Simulation summary

When an O atom (bonded to 2 Ga and 1 Zn; 3.57 Å from the defect) at interstitial H (charge -1; as a hydroxyl; nearest metals Zn at 2.5 Å, Ga at 2.7 Å, Zn at 2.7 Å, In at 2.8 Å and Zn at 2.8 Å) in non-crystalline InGaZnO$_4$ is calculated with LAK on r2SCAN geometries (remark: such values missed their lab check; a learned potential made the glass; metals trap two of the electrons, and in HSE06 such forms are almost never as stable as charge +1; includes a lasting rearrangement of the glass), the nuclear quadrupole coupling constant C_Q of ¹⁷O is 4.40 MHz.